DFT results

reaction Co(iPr-dad)2* → Co(iPr-dad)* + iPr-dad* on Si-terminated CoSi2(111) precovered with 5.4 Cl per nm², 1.49 nm² cell, iPr-dad: 1,4-diisopropyl-1,4-diazabutadiene by r2SCAN+rVV10//rev-vdW-DF2 (remark: the same calculation in rev-vdW-DF2 missed its lab check on clean surfaces' barriers; DFT didn't follow the whole path; it binds differently on the clean surface) => TS energy shift, covered minus clean surface, gas-referenced 0.99 eV
the reaction SiCl4* → SiCl3* + Cl* on Si-terminated IrSi(011) (axes b < a < c) precovered with 19.1 Ir per nm², 1.57 nm² cell by r2SCAN+rVV10//rev-vdW-DF2 (remark: the same calculation in rev-vdW-DF2 missed its lab check on clean surfaces' barriers; it binds differently on the clean surface) => TS energy shift, covered minus clean surface, gas-referenced -0.87 eV
reaction Ti(CH3)Cl3* → TiCl3* + CH3* on Al-terminated γ-TiAl(110) precovered with 3.7 CH3CH(CH2)CH3 per nm², cell cross-section 1.37 nm^2 by rev-vdW-DF2 (remark: this method missed its lab check on clean surfaces' barriers; the saddle has no imaginary mode on a rigid slab; the layer rearranges into a higher form than its reference, and a lower one may exist; may include a further rebuilding of the surface) => TS energy shift, covered minus clean surface, gas-referenced 1.90 eV
surface reaction CH3OH* → CH3O* + H* on the (211) face of iridium at an initial methylcyclopentadienyl (MeCp) coverage of 1.6 nm⁻², cell cross-section 1.82 nm^2 by RPBE//rev-vdW-DF2 (remark: the clean surface's cell may differ in width) => TS energy shift, covered minus clean surface, gas-referenced 0.06 eV
reaction Rh(acac)3* → Rh(acac)2* + acac* on Rh(111) predosed with 3.8 CO per nm², 1.57 nm² cell, acac: acetylacetonate by r2SCAN+rVV10//rev-vdW-DF2 (remark: the same calculation in rev-vdW-DF2 missed its lab check on clean surfaces' barriers; the energy of spin polarization is rev-vdW-DF2's; DFT didn't follow the whole path; the slab's lower magnetic state isn't used; the clean surface's value is doubtful) => TS energy shift, covered minus clean surface, gas-referenced -0.21 eV
the reaction CH3CH(CH3)OH* → CH3CH(CH2)OH* + H* on Ru(0001) precovered with 2.0 CH2CHCHCH2 per nm², 1.02 nm² cell by RPBE//rev-vdW-DF2 => TS energy shift, covered minus clean surface, gas-referenced 0.48 eV
reaction Pt(CH3)3(Cp)* → Pt(cyclo[CCHCHCHCH])(CH3)3* + H* on Si-terminated PtSi(011) (axes b < a < c) precovered with 5.7 I per nm², cell cross-section 1.58 nm^2 by RPBE//rev-vdW-DF2 (remark: the layer rearranges into a higher form than its reference, and a lower one may exist; it binds differently on the clean surface) => TS energy shift, covered minus clean surface, gas-referenced 2.58 eV
adsorbed Si3H8 splitting into adsorbed SiH3SiH2 and SiH3 on Co/Si-terminated CoSi(100) predosed with 0.6 iPr-dad per nm², 1.56 nm² cell, iPr-dad: 1,4-diisopropyl-1,4-diazabutadiene by optB88-vdW//rev-vdW-DF2 (remark: the same calculation in rev-vdW-DF2 missed its lab check on clean surfaces' barriers; the clean surface's value is doubtful; the clean surface's cell may differ in width) => TS energy shift, covered minus clean surface, gas-referenced -0.09 eV
reaction SiH2Cl2* → SiH2Cl* + Cl* on Si-terminated Mo3Si(110) precovered with 8.9 Cl per nm², cell cross-section 1.35 nm^2 by r2SCAN+rVV10//rev-vdW-DF2 (remark: the same calculation in rev-vdW-DF2 missed its lab check on clean surfaces' barriers; the layer rearranges into a higher form than its reference, and a lower one may exist; DFT didn't follow the whole path; it binds differently on the clean surface) => TS energy shift, covered minus clean surface, gas-referenced 4.19 eV
reaction ScCp3* → Sc(cyclo[CCHCHCHCH])Cp2* + H* on Al/Sc-terminated Al3Sc(111) precovered with 2.5 (Cp) per nm², cell cross-section 2.03 nm^2 by r2SCAN+rVV10//rev-vdW-DF2 (remark: the same calculation in rev-vdW-DF2 missed its lab check on clean surfaces' barriers; the surface itself rearranges; only an estimate, as no saddle converged) => TS energy shift, covered minus clean surface, gas-referenced 0.40 eV
the reaction Si2H6* → SiH3SiH2* + H* on Si-terminated TaSi2(10-12) precovered with 6.5 I per nm², 1.53 nm² cell by r2SCAN+rVV10//rev-vdW-DF2 (remark: the same calculation in rev-vdW-DF2 missed its lab check on clean surfaces' barriers; the surface itself rearranges; the layer rearranges into a higher form than its reference, and a lower one may exist; the search may have missed a lower arrangement of the layer; it binds differently on the clean surface; the clean surface's value is doubtful) => TS energy shift, covered minus clean surface, gas-referenced 2.29 eV
the reaction MoBr4* → MoBr3* + Br* on Si-terminated tetragonal MoSi2(112) precovered with 6.5 Br per nm², 1.24 nm² cell by rev-vdW-DF2 (remark: this method missed its lab check on clean surfaces' barriers; the layer has a lower arrangement that the search missed; the saddle has no imaginary mode on a rigid slab; the surface itself rearranges; the layer rearranges into a higher form than its reference, and a lower one may exist; getting through the layer probably has a higher barrier; it binds differently on the clean surface) => TS energy shift, covered minus clean surface, gas-referenced 3.90 eV
CH3CH(CH3)OH* → CH3CH(CH2)OH* + H* on Mo(110) already carrying 4.5 × 10¹⁴ N(CH3)2/cm², cell cross-section 1.12 nm^2 by r2SCAN+rVV10//rev-vdW-DF2 (remark: the same calculation in rev-vdW-DF2 missed its lab check on clean surfaces' barriers; the layer rearranges into a higher form than its reference, and a lower one may exist; it binds differently on the clean surface) => TS energy shift, covered minus clean surface, gas-referenced 1.00 eV
surface reaction SiH3CH3* → SiH2CH3* + H* on the silicon-terminated (111) face of C54-phase TiSi2 at an initial N(CH3)2 coverage of 3.7 per nm², cell cross-section 1.36 nm^2 by rev-vdW-DF2 (remark: this method missed its lab check on clean surfaces' barriers; the barrier may be too high, as the path starts above the reactants' lowest state; the layer rearranges into a higher form than its reference, and a lower one may exist; it binds differently on the clean surface; the clean surface's value is doubtful) => TS energy shift, covered minus clean surface, gas-referenced 0.83 eV
the reaction RuCl2(CO)3* + H* → RuCl(CO)3* + HCl* on Al-terminated RuAl(100) precovered with 13.0 H per nm², 1.07 nm² cell by optB88-vdW//rev-vdW-DF2 (remark: the same calculation in rev-vdW-DF2 missed its lab check on clean surfaces' barriers; only an estimate, as no saddle converged; the clean surface's value is doubtful) => TS energy shift, covered minus clean surface, gas-referenced 0.07 eV
dissociation of adsorbed SiHCl3 into adsorbed SiCl3 and adsorbed H on Si-terminated MnP-type RhSi(011) (axes b < a < c) precovered with 12.6 Si atoms/nm², cell cross-section 1.58 nm^2 by optB88-vdW//rev-vdW-DF2 (remark: the same calculation in rev-vdW-DF2 missed its lab check on clean surfaces' barriers; the search may have missed a lower arrangement of the layer; it binds differently on the clean surface) => TS energy shift, covered minus clean surface, gas-referenced 0.35 eV
the reaction Ti(N(CH3)2)2Cl2* → Ti(CH3NCH2)(N(CH3)2)Cl2* + H* on Al-terminated Al3Ti(110) precovered with 8.6 Cl per nm², 1.4 nm² cell by r2SCAN+rVV10//rev-vdW-DF2 (remark: the same calculation in rev-vdW-DF2 missed its lab check on clean surfaces' barriers; the surface itself rearranges; may include a further rebuilding of the surface; the layer is metastable; it binds differently on the clean surface) => TS energy shift, covered minus clean surface, gas-referenced 1.34 eV
the reaction CCCHCCC* → CCHCC* + C2* on Al/Ir-terminated IrAl(110) precovered with 15.6 Al per nm², 1.02 nm² cell by optB88-vdW//rev-vdW-DF2 (remark: the same calculation in rev-vdW-DF2 missed its lab check on clean surfaces' barriers; the barrier may be too high, as the path starts above the reactants' lowest state) => TS energy shift, covered minus clean surface, gas-referenced 0.31 eV
splitting of SiH3CH3* into CH3* and SiH3* on the silicon-terminated (10-12) face of NbSi2 already carrying 6.5 adsorbed bromine atoms per square nanometer, cell cross-section 1.53 nm^2 by RPBE//rev-vdW-DF2 (remark: the surface itself rearranges; the layer rearranges into a higher form than its reference, and a lower one may exist; the clean surface was searched harder than the layer; it binds differently on the clean surface) => TS energy shift, covered minus clean surface, gas-referenced 1.39 eV
reaction Ni(EtCp)2* → Ni(cyclo[C(CHCH3)CHCHCHCH])(EtCp)* + H* on Ni/Si-terminated NiSi(111) precovered with 1.3 (EtCp) per nm², cell cross-section 1.54 nm^2 by rev-vdW-DF2 (remark: this method missed its lab check on clean surfaces' barriers; the clean surface's cell may differ in width) => TS energy shift, covered minus clean surface, gas-referenced -0.01 eV